Calculated properties

PBE+D3(BJ) run on Ni3CuI8 (C2/m), nanosheet, 2 layers finished: mean distance to the nearest neighbour = 2.700 Å, height between the outermost atoms = 9.726 Å, mean spacing of the layers = 6.441 Å